Computed values

* hexagonal YGa$_{2}$(10$\bar{1}$1) deposited on orthorhombic yttrium scandate (001): r2SCAN+rVV10 with HSE06 band edges (remark: this method failed a lab check: a barrier's change between two metals on one substrate) E$_{c}$ − E$_{F}$ at the interface 2.28 eV, E$_{F}$ − E$_{v}$ at the interface 4.02 eV
* cubic PtAl(100) deposited on orthorhombic AlGaN$_{2}$(010) [wurtzite (10-10)]: r2SCAN+rVV10 with HSE06 band edges (remark: this method failed a lab check: a barrier's change between two metals on one substrate) E$_{c}$ − E$_{F}$ at the interface 2.08 eV, E$_{F}$ − E$_{v}$ at the interface 2.31 eV
* NaCuTa$_{2}$O$_{6}$ (P4$_{2}$/nmc, tetragonal): HSE06 computed energy gap 1.33 eV
* cubic lithium fluoride (100)/tetragonal germanium dioxide (100) heterojunction, coincidence cell 2: r2SCAN+rVV10 with HSE06 band edges E$_{v}$(LiF) - E$_{v}$(GeO$_{2}$) -0.837 eV, E$_{c}$(LiF) - E$_{c}$(GeO$_{2}$) 7.26 eV
* Fm-3m KBr(110) on Fm-3m Mg2Sn(110), fit 2: r2SCAN+rVV10 separation work 0.554 J m-2, shortest interatomic distance across the interface 2.92 Å, dipole potential step across the interface -1.97 eV
* cubic lanthanum monoselenide (100) deposited on cubic LiZn(100): r2SCAN+rVV10 separation work 1.18 J m-2, shortest interatomic distance across the interface 2.55 Å, interfacial contact potential -1.04 eV
* cubic titanium carbide (100) deposited on cubic LaPb$_{3}$(100): r2SCAN+rVV10 separation work 1.61 J m-2, shortest interatomic distance across the interface 2.55 Å, interfacial contact potential 1.38 eV
* tetragonal TaMoN(001) deposited on cubic magnesium oxide (100): r2SCAN+rVV10 with HSE06 band edges (remark: this method failed a lab check: a barrier's change between two metals on one substrate) E$_{c}$ − E$_{F}$ at the interface 1.57 eV, E$_{F}$ − E$_{v}$ at the interface 5.13 eV
* orthorhombic palladium monosilicide (011) deposited on cubic barium oxide (100): r2SCAN+rVV10 shortest interatomic distance across the interface 1.65 Å, dipole potential step across the interface 3.24 eV
* PdHfO$_{4}$ (Pnc2, orthorhombic): r2SCAN net magnetization 0.00 Bohr magnetons per atom
* cubic cobalt monosilicide (111) deposited on tetragonal zirconia(101), coincidence cell 2: r2SCAN+rVV10 shortest interatomic distance across the interface 1.89 Å, dipole potential step across the interface 0.516 eV
* cubic NdCd(100) deposited on cubic barium oxide (100): r2SCAN+rVV10 (remark: this method failed a lab check: work of separation) separation work 1.50 J m-2
* GaAsSb (Sb fraction 0.5)–In$_{0.25}$Al$_{0.75}$As$_{0.75}$Sb$_{0.25}$ heterointerface, pseudomorphic on InP(001): HSE06 + spin-orbit coupling E$_{c}$(In$_{0.25}$Al$_{0.75}$As$_{0.75}$Sb$_{0.25}$) - E$_{c}$(GaAs$_{0.5}$Sb$_{0.5}$) 0.359 eV, E$_{v}$(GaAs$_{0.5}$Sb$_{0.5}$) - E$_{v}$(In$_{0.25}$Al$_{0.75}$As$_{0.75}$Sb$_{0.25}$) 0.489 eV, computed band gap of GaAs$_{0.5}$Sb$_{0.5}$ 0.741 eV, computed band gap of In$_{0.25}$Al$_{0.75}$As$_{0.75}$Sb$_{0.25}$ 1.59 eV
* R-3m Ba2PCl(0001) on R3m MoS2(0001): r2SCAN+rVV10 with HSE06 band edges E$_{v}$(Ba$_{2}$PCl) - E$_{v}$(MoS$_{2}$) 0.701 eV, E$_{c}$(Ba$_{2}$PCl) - E$_{c}$(MoS$_{2}$) 1.11 eV
* P42/mnm MgF2(110) on Pnma Ca3SiO(001): r2SCAN+rVV10 with HSE06 band edges E$_{v}$(MgF$_{2}$) - E$_{v}$(Ca$_{3}$SiO) -8.18 eV, E$_{c}$(MgF$_{2}$) - E$_{c}$(Ca$_{3}$SiO) 0.898 eV
* diamond-cubic germanium (Fd$\bar{3}$m, cubic): r2SCAN enthalpy of formation 0.00 eV atom⁻¹
* Fm-3m ThSe(100) on F-43m AlSb(110): r2SCAN+rVV10 shortest interatomic distance across the interface 2.66 Å, dipole potential step across the interface -1.64 eV
* CuAu(101) on a titanium nitride (110) (rock salt structure) substrate: r2SCAN+rVV10 ideal work of separation (W$_{sep}$) 2.32 J m-2, work of adhesion W$_{ad}$ (at most 2γ_metal) 2.32 J m-2, wetting angle 49.3 degrees, interfacial separation 2.23 Å
* hexagonal strontium(0001) deposited on cubic boron arsenide (110): r2SCAN+rVV10 shortest interatomic distance across the interface 2.72 Å, dipole potential step across the interface -2.25 eV
* rhenium contact to InGaP$_{2}$(110): r2SCAN interfacial energy γ 1.39 J m-2
* tetragonal Ba$_{2}$ZrS$_{4}$(110) deposited on tetragonal bismuth oxyselenide (112): r2SCAN+rVV10 separation work 0.548 J m-2, shortest interatomic distance across the interface 2.63 Å, dipole potential step across the interface 0.935 eV
* R-3c InF3(01-12) on R-3 CaPdF6(01-12): r2SCAN+rVV10 with HSE06 band edges E$_{v}$(InF$_{3}$) - E$_{v}$(CaPdF$_{6}$) -0.752 eV, E$_{c}$(InF$_{3}$) - E$_{c}$(CaPdF$_{6}$) 1.25 eV
* hexagonal niobium nitride (10$\bar{1}$0) deposited on cubic calcium sulfide (100): r2SCAN+rVV10 shortest interatomic distance across the interface 2.99 Å, dipole potential step across the interface 0.538 eV
* orthorhombic magnesium silicon nitride (010) deposited on orthorhombic BiGaO$_{3}$(001): r2SCAN+rVV10 separation work 2.32 J m-2, shortest interatomic distance across the interface 1.70 Å, dipole potential step across the interface -0.266 eV